CO2 (space group Pbcn), -2.25% biaxial strain in the (100) plane, other dimensions held by r²SCAN+D3(BJ) → lowest zone-center optical phonon frequency (negative if imaginary) -27.80 cm^-1
EuLiTeF (space group P4/nmm) by SevenNet-l3i5 (machine-learned potential) → lowest zone-center optical phonon frequency (negative if imaginary) 50.00 cm^-1
Nb-Mo compound NbMo4 (space group C2/m) by MACE-MPA-0 (machine-learned potential) → lowest zone-center optical phonon frequency (negative if imaginary) 155.8 cm^-1
K2AuCuTe2 (space group C2/m) by PET-OMat-S+D3(BJ) (machine-learned potential) → lowest zone-center optical phonon frequency (negative if imaginary) 17.68 cm^-1
wurtzite AlAs (space group P6_3mc), +2% uniaxial strain along [0001] by GGA-PBEsol → lowest zone-center optical phonon frequency (negative if imaginary) 69.91 cm^-1, mean clamped-ion dielectric constant 9.627, directionally averaged long-wavelength refractive index 3.103; vs lab value: unstrained AlAs (F-43m): refractive index 3.18 (at the band-gap energy); unstrained AlAs (zinc-blende, F-43m): electronic permittivity 8.2
Y4OTe5 (space group C2/m) by GGA-PBEsol → lowest zone-center optical phonon frequency (negative if imaginary) -99.46 cm^-1
C3H9ISn (space group P2_1/m), at 3 GPa by PET-OMAD-S+D3(BJ) (machine-learned potential) → lowest zone-center optical phonon frequency (negative if imaginary) -156.9 cm^-1
Nb-Ru-Co-Ir compound NbRuCoIr (space group F-43m) by PET-OMat-S (machine-learned potential) → lowest zone-center optical phonon frequency (negative if imaginary) -53.72 cm^-1
AgGe2P3 (space group Imm2) by HSE → lowest zone-center optical phonon frequency (negative if imaginary) 47.13 cm^-1
Fe-Co-Zn compound Fe2Co5Zn (space group I4/mmm) by MACE-MPA-0 (machine-learned potential) → lowest zone-center optical phonon frequency (negative if imaginary) 115.6 cm^-1
BaMnBi2O8 (barium manganese bismuth oxide) (space group C2/m) by MACE-MPA-0 (machine-learned potential) → lowest zone-center optical phonon frequency (negative if imaginary) -67.91 cm^-1
LaGa2 (space group P6/mmm), -1.2% biaxial strain in the (11-20) plane by GGA-PBEsol → lowest zone-center optical phonon frequency (negative if imaginary) 52.85 cm^-1
ordered Hf0.25Zr0.75Sb0.5As0.5 (space group P3m1) by GGA-PBEsol → lowest zone-center optical phonon frequency (negative if imaginary) 84.52 cm^-1
ordered ScAs0.5Sb0.5 (space group R-3m) by GGA-PBEsol → lowest zone-center optical phonon frequency (negative if imaginary) 140.8 cm^-1
In2Y2B3N7 (space group Imm2) by PET-OMat-S (machine-learned potential) → lowest zone-center optical phonon frequency (negative if imaginary) -384.4 cm^-1
Hg2SnSiP4 (space group I-4) by PET-OMAD-S+D3(BJ) (machine-learned potential) → lowest zone-center optical phonon frequency (negative if imaginary) 36.11 cm^-1
ordered Sc0.75Al0.125Ga0.125N (space group C2) by PET-OMAD-S (machine-learned potential) → lowest zone-center optical phonon frequency (negative if imaginary) 135.5 cm^-1
Mo-Co-Pt compound MoCo2Pt (space group P4/mmm) by SevenNet-0 (machine-learned potential) → lowest zone-center optical phonon frequency (negative if imaginary) 42.16 cm^-1
ordered Ge0.5Sn0.5Ta2C2 (space group I-4) by PET-OMat-S (machine-learned potential) → lowest zone-center optical phonon frequency (negative if imaginary) 49.37 cm^-1
NaBeBi (space group P4/nmm) by GGA-PBEsol → lowest zone-center optical phonon frequency (negative if imaginary) -31.06 cm^-1
Sc-Nb-Ru-In compound ScNbRuIn (space group P4mm) by GGA-PBEsol → lowest zone-center optical phonon frequency (negative if imaginary) 96.33 cm^-1
Nb-Ni-Al compound NbNi4Al (space group F-43m) by PET-OMat-S (machine-learned potential) → lowest zone-center optical phonon frequency (negative if imaginary) -38.12 cm^-1
Co-Au-Sn compound CoAuSn6 (space group R-3) by SevenNet-0 (machine-learned potential) → lowest zone-center optical phonon frequency (negative if imaginary) 37.40 cm^-1
ordered PbS0.4Se0.4Te0.2 (space group R3m) by PET-OMat-S (machine-learned potential) → lowest zone-center optical phonon frequency (negative if imaginary) 13.65 cm^-1
In3Ga2BP6 (space group P3m1) by PET-OMAD-S (machine-learned potential) → lowest zone-center optical phonon frequency (negative if imaginary) 36.63 cm^-1
Hf4NbC4 (hafnium niobium carbide) (space group I4/m) by PET-MAD-S 1.6 (machine-learned potential) → lowest zone-center optical phonon frequency (negative if imaginary) 133.2 cm^-1
Ta-Ti-W-Al compound TaTi2W3Al2 (space group C2) by PET-OMat-S (machine-learned potential) → lowest zone-center optical phonon frequency (negative if imaginary) 69.53 cm^-1
LaIr2GaSi (lanthanum iridium gallium silicide) (space group I4mm) by PET-OMat-S (machine-learned potential) → lowest zone-center optical phonon frequency (negative if imaginary) 105.0 cm^-1
C10H12Br2CuN4O2 (space group P-1) by rVV10 → lowest zone-center optical phonon frequency (negative if imaginary) 38.74 cm^-1
Ti2SiSbTe2 (space group P-4m2) by LDA → lowest zone-center optical phonon frequency (negative if imaginary) 91.44 cm^-1
Pt2Ni2GeSi3 (space group Pm) by MACE-MPA-0 (machine-learned potential) → lowest zone-center optical phonon frequency (negative if imaginary) 63.30 cm^-1
BaTeCl6 (space group C2) by r²SCAN → lowest zone-center optical phonon frequency (negative if imaginary) 12.71 cm^-1